Simulation summary

Compound & Symmetry & Functional & Ionisation energy [eV] \\
\hline
orthorhombic cupric chromate (001) & #74 & r2SCAN+U+rVV10 & 8.40 \\